HSE06 (partly with r2SCAN force constants) + T-matrix gives the point defect W_Ge in zinc blende GeSi (space group F-43m) (modeled as ordered, charge state q = -2) (remark: not checked against measurements; from a small supercell, whose images affect the defect strongly; the real, disordered material conducts heat much less well) a lowest phonon scattering resonance frequency (sharp or broad) from phase-shift analysis of 2.3 THz. r2SCAN-D4//ωB97X-D3(BJ) gives the gas-phase protolysis Sc(Me-amd)Cp2 + N2H4 → Sc(NH2NH)Cp2 + HMe-amd (HMe-amd: N,N'-dimethylacetamidine, Me-amd: N,N'-dimethylacetamidinate) (remark: the same calculation in ωB97M-V missed its lab check on activation energies; the saddle lies below the separated products) an enthalpy barrier at 298 K with respect to the free reactants on the singlet potential energy surface of -26.7 kJ/mol. RPBE ΔSCF on r2SCAN+rVV10 geometries gives a surface Ti atom (bonded to 3 N, and to O of the adsorbate; level with the adsorbate-free surface's top heavy atom; one of 6 alike) beside reacted RuO4 (split into Ru (on Ti) and 4 × O (on Ti)) on bare TiN(111), ending in Ti (coverage 1.08 per nm²) (remark: its lab check passed, but had no case like this; its calibration, in a metal, may not carry over; other products may be lower) a Ti 2p3/2 BE (vs. EF, one-point calibration to experiment) of 454.46 eV. RPBE//r2SCAN+rVV10 predicts that the ligand transfer F* + SiFCl3 → Cl* + SiF2Cl2, which hands Cl to a top Hf atom (originally bonded to 5 F and 3 O) on fluorinated m-HfO2(-111) with 18.3 F/nm² (lateral cell area of 1.31 nm²) (remark: r2SCAN+rVV10 missed its lab check on barriers; other bonds change too; the barrier may be largely the molecule's release from another site; the product has a lower form; the starting site has a lower form; the surface is metastable, as it has a lower form) has an effective activation energy Ea,eff (largest uphill climb from any state to a later one, desorption included) of 1.76 eV. r2SCAN predicts that an O atom (of a hydroxyl; neighbours Ga at 1.83 Å (which has 4 O), Ga at 1.92 Å (5 O); H at 1.013 Å; 1.01 Å from the defect) at interstitial H (charge +1; as a hydroxyl; nearest metals Zn at 2.5 Å, Ga at 2.5 Å, Ga at 2.5 Å, Ga at 2.6 Å and Zn at 2.8 Å) in amorphous gallium-zinc oxide (1:1 Ga:Zn) (remark: such values missed their lab check; a learned potential made the glass; includes a lasting rearrangement of the glass) has a ¹⁷O quadrupole coupling constant (C_Q) of 7.39 MHz and an electric-field-gradient (EFG) asymmetry η of 0.35. rev-vdW-DF2 predicts that the reaction Ni(CH2CHCH2)2(g) + 4 SiH3N(CH3)2(g) → NiSi2(s) + 2 SiH3CH2CHCH2(g) + 4 HN(CH3)2(g) + H2(g) (remark: this method missed its lab check, putting depositions too far uphill) has a ZPE-uncorrected reaction energy (electronic energies only) of -1.59 eV, a thermodynamic driving force as ΔG of reaction at 200 °C, each gas at 1 bar of -2.58 eV, a thermodynamic driving force as ΔG of reaction at 300 °C, each gas at 1 bar of -2.84 eV and a thermodynamic driving force as ΔG of reaction at 400 °C, each gas at 1 bar of -3.10 eV. LC-ωPBE-D3(BJ)/SMD//B3LYP-D4 predicts that the aqueous cleavage of the Si-Cl bond of SiH3-Cl by HF (3 further explicit waters, etchant at 1 mol/L, associative path) (remark: this method missed its lab check) has a ΔG‡(25 °C, largest rise from reactants or any earlier minimum) of 28.1 kJ/mol and a per-bond log10 TST rate (rate in s⁻¹) for 1 M etchant at T = 25 °C of 7.9. r2SCAN predicts that an H atom (neighbours Ga at 1.59 Å (which has 4 O), Ga at 1.74 Å (3 O); nearest O at 2.39 and 2.49 Å) at an O vacancy holding one H (charge 0; as H on metal; the missing O was bonded to 1 In and 2 Ga; nearest metals Ga at 1.7 Å, Ga at 1.7 Å, Zn at 2.9 Å, In at 3.4 Å and Zn at 3.5 Å) in amorphous InGaZnO4 (cooled at 270 K/ps) (remark: not checked against measurements; a learned potential made the glass; this form is never the stable one in HSE06) has an isotropic ¹H HFCC of 3.2 MHz, a smallest-magnitude principal value of the ¹H hyperfine tensor of 2.2 MHz, a principal hyperfine parameter Aii of ¹H (second largest in magnitude) of 2.6 MHz and a ¹H hyperfine coupling tensor principal component (largest in magnitude) of 4.7 MHz. HSE06 predicts that an Al_Ge-O_i pair in diamond-cubic germanium (ground-state structure at each charge state q) has a relaxation volume of the defect with charge -1, electron chemical potential at the VBM of 16.3 Å3, a V_rel (q = -1, EF = CBM) of 8.1 Å3, a minimum dE_f/dε over defect orientations for biaxial tensile strain in the (001) plane, q = -1, EF at the VBM of -97 meV/%, a (dE_f/dε_∥)_max over orientations, (001) biaxial strain, tension positive, q = -1, EF = E_VBM of -95 meV/%, a rate of change of the formation energy with uniaxial-stress tensile strain along [110], q = -1, Fermi energy at the valence band edge, lowest value over orientations of -82 meV/% and an upper limit over orientations of the formation energy vs. tensile strain slope, uniaxial stress along [110], charge -1, Fermi energy at the valence band edge of -13 meV/%. r2SCAN+rVV10 predicts that a bilayer of GaSe-type Ga2SSe (S-Ga-Ga-Se from the bottom) on H-MoTe2 sliding from AbA BccB to AbA CaaC stacking (stacking sequence read from the bottom up, capital letters denote anions, lattice-matched by strain) (remark: not checked against measurements; the shear stress is rough) has a peak interlayer shear stress (out of AbA BccB stacking) of 394 MPa. transition-state theory with Eckart tunneling on r2SCAN-D4//ωB97X-D3(BJ) gives MoOCl4 + In(CH3)3 → MoO(CH3)Cl3 + In(CH3)2Cl (gas-phase ligand exchange) (remark: not checked against measurements; part of the path wasn't followed, so the barrier may be higher; overstated, as the saddle lies below the reactants) a log10 of the high-pressure-limit rate constant (cm³ molecule⁻¹ s⁻¹) at 100 °C of -14.5, a log10 of the high-pressure-limit rate constant (cm³ molecule⁻¹ s⁻¹) at 200 °C of -14.8, a log10 of the high-pressure-limit rate constant (cm³ molecule⁻¹ s⁻¹) at 300 °C of -15.0 and a log10 of the high-pressure-limit rate constant (cm³ molecule⁻¹ s⁻¹) at 400 °C of -15.1. ωB97M-V/C-PCM//B3LYP-D4 gives Ti–O bond cleavage in Ti(OH)3-OTi(OH)3 (a cluster model of TiO2) by HF together with H3O⁺ in aqueous solution (via initial addition of the incoming ligand to the metal, 1 M etchant as a preformed complex, 3 added explicit waters) (remark: this method missed its lab check; no saddle was found, so a constrained structure stands in for it; includes the metal's uptake of water; the metal may hold too few waters; forms with a further bridge, which can be much lower, were left out) a ΔG‡(TS2) with respect to the separated reactants for Ti–O bond scission at 25 °C of -26.2 kJ/mol. optB88-vdW//rev-vdW-DF2 gives the reaction 5 Mo(N(CH3)2)4(g) + 3 SiH3CH3(g) → Mo5Si3(s) + 20 CH3NCH2(g) + 13 H2(g) + 3 CH4(g) (remark: this method missed its lab check, putting depositions too far uphill) a ZPE-uncorrected reaction energy (electronic energies only) of 13.09 eV, a thermodynamic driving force as ΔG of reaction at 200 °C, each gas at 1 bar of -9.07 eV, a thermodynamic driving force as ΔG of reaction at 300 °C, each gas at 1 bar of -12.99 eV and a thermodynamic driving force as ΔG of reaction at 400 °C, each gas at 1 bar of -16.93 eV. PBE0-D3(BJ)/SMD//B3LYP-D4 gives the B-O bond-breaking reaction in wet etching of borosilicate glass (modeled as a B(OH)F-OSi(OH)3 cluster) by aqueous HF (3 extra explicit H2O, [etchant] = 1 M, associative pathway) (remark: this method missed its lab check) a reactant-complex free energy at 25 °C, referenced to the free reactants of 10.2 kJ/mol and a Gibbs free energy change from the separated reactants to the product complex at 25 °C of -9.5 kJ/mol. r2SCAN-D4//ωB97X-D3(BJ) predicts that the gas-phase ion-pair formation e⁻ + MnCp(CO)(SMe2) → MnCp(CO)⁻ + Me2S⁺ + e⁻ (remark: not checked against measurements) has a thermodynamic energy threshold E_thr at 0 K of 8.59 eV. r2SCAN predicts that Cu interstitial at the Ga-core Lomer dislocation in cubic gallium phosphide (space group F-43m) (Burgers vector 1/2⟨110⟩, line along ⟨110⟩, glide plane (001), core structure: 5/7 ring, one defect per 15.4 Å of line) (remark: not checked against measurements; the crystal between the cell's cores is strongly sheared) has an ε(+1/0) − E_VBM in the bulk of 1.69 eV and an ε(0/-1) − E_VBM in the bulk of 1.70 eV. HSE06 gives a C_O-Cl_O pair in monoclinic zirconia (ground-state structure at each charge state q) (remark: not checked against measurements) a lowest of the three principal elastic dipole components, charge +3, Fermi level pinned to the VBM (positive = lattice dilation) of -0.7 eV, a median eigenvalue of Pij for q = +3 and EF = Ev (positive = lattice expansion) of 15.6 eV and a maximum principal elastic dipole, charge +3, EF − E_VBM = 0 (positive for expansion) of 21.0 eV. HISS gives the point defect Al_C in 4H-silicon carbide (C_h site, net magnetic moment 2 μB when the charge is +1 and 1 μB when it is 0) (remark: the same atoms are lower as another defect; the spin is unsure; the carrier changes its orbital on the way; such barriers missed their lab check, and real ones can be far lower) a Marcus activation energy for electron capture by the defect in charge state +1 of 1.62 eV and a hole capture barrier from Marcus theory (initial charge state 0) of 0.79 eV. r2SCAN molecular dynamics gives the recoil ejection of W from the surface of (110) surface of tungsten, initially bare, with 3.5 hydrogen atoms added per square nanometer (outward normal kick of 11.21 eV, W site with 10 W-W and 1 W-H bonds to the surface, 1.06 Å down from the uppermost atom, 0.85 nm² surface cell at 0 K, one trajectory) a rise in potential energy 16.19 fs into the simulation of 1.20 eV, a rise in potential energy 31.59 fs into the simulation of 2.70 eV, a rise in potential energy 49.19 fs into the simulation of 4.37 eV, a rise in potential energy 68.99 fs into the simulation of 6.14 eV, a rise in potential energy 94.83 fs into the simulation of 7.78 eV and a rise in potential energy 124.83 fs into the simulation of 9.00 eV. rev-vdW-DF2 on r2SCAN+rVV10 geometries predicts that one P atom on free-standing monolayer 1H-MoS2 with O in place of one S of the upper face (remark: r2SCAN+rVV10 missed the one such barrier measured; bonds of the sheet break open; a trap on the path costs more to leave; the atom probably desorbs more easily than it passes; partly strain, at r2SCAN+rVV10's lattice constant) has a penetration barrier from the upper side, relative to the initially adsorbed state of 3.46 eV and a permeation barrier from below, referenced to the landing site of 3.28 eV. HSE06 predicts that ferroelectric orthorhombic HfO2 (space group Pca21) with 3.12% of the anion sites occupied by N and 3.12% by H (σ = 0, Hf32O60N2H2 simulation cell, monodomain, direction 1 = longest axis, direction 3 = +P defined from the fluorite structure) (remark: not checked against measurements) has an e33 of -0.99 C/m², an e31 of -1.66 C/m², an e32 of -1.29 C/m², an e15 of -0.30 C/m² and an e24 of 0.47 C/m². PBE0-D3(BJ) on r2SCAN+rVV10 geometries predicts that the reaction Ta-O + H2S → Ta-SH + H-O of one molecule with one Ta-O bond in amorphous Ta2O5 (at one 1.87 Å bond picked as typical, with the attacked Ta bonded to 6 O, and the leaving O to 2 Ta at an angle of 135° to the bond) (remark: a learned potential made the glass; the molecule splits at another bond first; the attacked bond doesn't fully break) has a theoretical supercell band gap at Γ in the product state of 4.79 eV. r2SCAN ΔSCF on r2SCAN+rVV10 geometries predicts that a Cl atom (bonded to 3 Ta of the surface; one of 5 alike) of reacted Si2Cl6 (split into ClSi (on Ta), 5 × Cl (on Ta) and Si (on Ta)) on adsorbate-free Ta (110) facet (surface coverage 0.81 nm⁻²) (remark: not checked against measurements; other products may be lower) has a Cl 2p3/2 binding energy shift relative to Cl bonded to Si in gas-phase Si2Cl6 (work function of the adsorbate-free surface added) of -2.06 eV, a Cl 2p3/2 BE shift, initial-state part (adsorbate-free surface WF added, reference: Cl bonded to Si in gas-phase Si2Cl6) of 0.80 eV and an electronic relaxation part of the work-function-corrected chlorine 2p3/2 XPS shift vs. Cl attached to Si in Si2Cl6 vapour (Φ of the adsorbate-free surface added) of -2.86 eV. LC-ωPBE-D3(BJ)/SMD//B3LYP-D4 gives Si-O bond breaking by HF2⁻(aq) in SiO2 modeled as a SiF3-OSi(OH)3 cluster (no further explicit waters, etchant at 1 mol/L, associative path) (remark: this method missed its lab check; with so few waters the separated reactants lie too high, so the etchant seems too reactive) a reactant-complex free energy at 25 °C, referenced to the free reactants of -3.4 kJ/mol, a ΔG‡(TS1) vs. separated reactants (Si–F formation + H transfer, 25 °C) of 9.7 kJ/mol, a ΔG of the first intermediate (adduct) vs. separated reactants at 25 °C of -25.1 kJ/mol, a ΔG‡ of TS2 (Si–F bond making with H transfer, 25 °C) measured from the separated reactants of 32.7 kJ/mol, a ΔG of the second intermediate vs. separated reactants (adduct, 25 °C) of -37.7 kJ/mol and a ΔG(separated reactants → Si-O cleavage TS3) at 25 °C of -28.8 kJ/mol. HSE06-D3(BJ) on r2SCAN+rVV10 geometries gives 6L MoS2 with AbA-BcB-CaC-AbA-CaC-AbA stacking (registry given bottom first, anions in caps) (remark: not checked against measurements) an electrostatic potential of the top vacuum region relative to the bottom one of -153.0 mV and an out-of-plane polarization P_2D (positive upward) of -1.355 pC/m. ωB97M-V//ωB97X-D3(BJ) gives the gas-phase dissociative ionization e⁻ + MoO2(NMe2) → MoO2 + NMe2⁺ (rearranged) + 2 e⁻ (remark: not checked against measurements) a thermodynamic energy threshold E_thr at 0 K of 9.58 eV. r2SCAN predicts that the (111) surface of CuBe (space group Pm-3m) (15.4 Å slab, with a stepped cut in a cell of 3.78 × 6.54 Å, for the Be atom 0.65 Å below the outermost atom) has a partial charge from Bader analysis of 1.34 e and a d_min(Be-Cu) of 2.186 Å. r2SCAN+rVV10 predicts that one Cl atom on free-standing monolayer 1H-MoS2 with one S vacancy in the upper face (remark: r2SCAN+rVV10 missed the one such barrier measured; bonds of the sheet break open; new bonds form within the sheet; the guest pulls one of the sheet's atoms from its place) has a relative energy ΔE at the permeation TS (vs. free atom) of 3.41 eV, an energy at the penetration saddle point, ½ Cl2 reference of 4.69 eV and a penetration TS energy referenced to an adatom on the defect-free sheet of 4.23 eV. PBEsol on r2SCAN geometries predicts that one impact of a neutral 25 eV Kr atom on Br-terminated Si(100)-(2×1) (one Br per dimer atom) (impinging along the normal, aimed 0.1 Å from the highest Si, with the line 0.77 Å from an Br atom 2.1 Å over the top and 0.10 Å from an Si atom in the top level, surface at 0 K, at maximum projectile force) (remark: not checked against measurements; one trajectory, not a mean) has a potential energy V (zero for the slab at rest with the projectile far away) of 10.82 eV. r2SCAN+rVV10 + transition-state theory with a kT/h prefactor predicts that near-interface trivalent silicon (two Si back bonds, one O back bond), Al2O3 on Si(001) (0.6 Å into the Si from interface 1, the upper (001) face of Si against Al2O3, total charge 0, reaction: Si• + H2S → Si-SH + H) (remark: one path at one site in one model; the bonds that change differ from those named; the released atom ends up bonded, not free; only one step of a longer route, starting from an intermediate; not checked against measurements) has a log10 of the ZPE-corrected reverse rate constant in s⁻¹ at 125 °C of 10.8 and a log10 of the ZPE-corrected reverse rate constant in s⁻¹ at 400 °C of 11.9. HSE06 predicts that an O vacancy with added NH near the interface of nitrided SiO2 on the polar faces of 4H-SiC (0.9 Å past interface 1 into nitrided amorphous SiO2 on the 4H-SiC(0001) Si face) (remark: one site in one model; the passivant doesn't stay bonded at the defect) has a net spin magnetic moment in charge state -2 of 0.00 μB. r2SCAN on HSE06 geometries predicts that a Sc_Ga-N_i pair in wurtzite gallium nitride (space group P6_3mc) (charge 0, spin 1/2, about C1 symmetry, nucleus: Sc with 5 N at 2.01 to 2.16 Å, part of the defect, 2.01 Å from the atom with the most spin) (remark: not checked against measurements) has a CQ(⁴⁵Sc) of 22.6 MHz.